| Formula | Symmetry | Case | Method | Remark | Result |
|---|---|---|---|---|---|
| Ba1.125Sr1.875GeO | Pnma | randomly mixed alloy | r2SCAN+rVV10 | - | enthalpy of mixing 18.5 meV/atom; regular-solution interaction parameter 0.131 eV per shared site; crystallographic density Dx 4.95 g/cm^3; excess volume relative to Vegard's law 0.4 % |
| ZnSnSbP | I-42d | randomly mixed alloy | r2SCAN+rVV10 | - | enthalpy of mixing 40.9 meV/atom; regular-solution interaction parameter 0.328 eV per shared site; crystallographic density Dx 5.29 g/cm^3; excess volume relative to Vegard's law -0.2 % |
| PtSeS | P-3m1 | random alloy | r2SCAN+rVV10 | - | enthalpy of mixing 7.7 meV/atom; regular-solution interaction parameter 0.046 eV per shared site; crystallographic density Dx 8.42 g/cm^3; excess volume relative to Vegard's law 1.1 % |
| Y0.233Ba0.767Si | Cmcm | randomly mixed alloy | r²SCAN | - | enthalpy of mixing 101.8 meV/atom; regular-solution interaction parameter 1.139 eV per shared site; crystallographic density Dx 4.41 g/cm^3; excess volume relative to Vegard's law -0.2 % |
| Bi1.5Cr0.5S3 | P1 | randomly mixed alloy | r2SCAN+rVV10 | The cell didn't keep the structure that is given, since its atoms moved up to 1.3 Å from their sites, so its values are those of a distorted form | enthalpy of mixing 48.6 meV/atom; regular-solution interaction parameter 0.647 eV per shared site; net spin magnetic moment per atom 0.30 μB per atom; crystallographic density Dx 6.02 g/cm^3; excess volume relative to Vegard's law 1.9 % |
| Zr0.952W0.048S2 | P-3m1 | randomly mixed alloy | r2SCAN+rVV10 | - | enthalpy of mixing 14.9 meV/atom; regular-solution interaction parameter 0.984 eV per shared site; net spin magnetic moment per atom 0.03 μB per atom; crystallographic density Dx 3.91 g/cm^3; excess volume relative to Vegard's law 0.1 % |
| Cd0.886Zn0.114Te | F-43m | randomly mixed alloy | r2SCAN+rVV10 | - | enthalpy of mixing 3.4 meV/atom; regular-solution interaction parameter 0.067 eV per shared site; crystallographic density Dx 5.77 g/cm^3; excess volume relative to Vegard's law -0.2 % |
| Nb0.25Ta0.75B2 | P6/mmm | random alloy | r²SCAN | - | enthalpy of mixing -2.6 meV/atom; regular-solution interaction parameter -0.041 eV per shared site; crystallographic density Dx 10.93 g/cm^3; excess volume relative to Vegard's law 0.0 % |
| Hg0.733Ge0.267Te | F-43m | randomly mixed alloy | r2SCAN+rVV10 | The cell didn't keep the structure that is given, since its atoms moved up to 1.0 Å from their sites and it was strained by 5%, so its values are those of a distorted form | enthalpy of mixing -19.6 meV/atom; regular-solution interaction parameter -0.201 eV per shared site; crystallographic density Dx 7.30 g/cm^3; excess volume relative to Vegard's law -5.0 % |
| Zr2Co0.75Ir0.25 | I4/mcm | randomly mixed alloy | r²SCAN | - | enthalpy of mixing 0.0 meV/atom; regular-solution interaction parameter -0.001 eV per shared site; net spin magnetic moment per atom 0.00 μB per atom; crystallographic density Dx 7.97 g/cm^3; excess volume relative to Vegard's law 0.2 % |
| Ba2LaRu0.25Bi0.75O6 | P-1 | randomly mixed alloy | r²SCAN | - | enthalpy of mixing 3.9 meV/atom; regular-solution interaction parameter 0.208 eV per shared site; crystallographic density Dx 6.88 g/cm^3; excess volume relative to Vegard's law -0.1 % |
| Pb0.633Cr0.367Te | Fm-3m | randomly mixed alloy | r2SCAN+rVV10 | - | enthalpy of mixing 76.3 meV/atom; regular-solution interaction parameter 0.657 eV per shared site; net spin magnetic moment per atom 0.73 μB per atom; crystallographic density Dx 7.66 g/cm^3; excess volume relative to Vegard's law 1.0 % |
| Cu0.625Ag0.375AlSe2 | I-42d | randomly mixed alloy | r²SCAN | - | enthalpy of mixing 8.8 meV/atom; regular-solution interaction parameter 0.151 eV per shared site; crystallographic density Dx 4.85 g/cm^3; excess volume relative to Vegard's law -0.1 % |
| Bi3SbTe3 | R-3m | randomly mixed alloy | r2SCAN+rVV10 | - | enthalpy of mixing 6.7 meV/atom; regular-solution interaction parameter 0.063 eV per shared site; crystallographic density Dx 7.85 g/cm^3; excess volume relative to Vegard's law 0.5 % |
| AlN0.933Sb0.067 | P6_3mc | randomly mixed alloy | r²SCAN | - | enthalpy of mixing 195.5 meV/atom; regular-solution interaction parameter 6.284 eV per shared site; crystallographic density Dx 3.56 g/cm^3; excess volume relative to Vegard's law -0.5 % |
| ZnTi0.25Ge0.75O3 | R-3 | randomly mixed alloy | r²SCAN | - | enthalpy of mixing 11.5 meV/atom; regular-solution interaction parameter 0.307 eV per shared site; crystallographic density Dx 5.99 g/cm^3; excess volume relative to Vegard's law 0.0 % |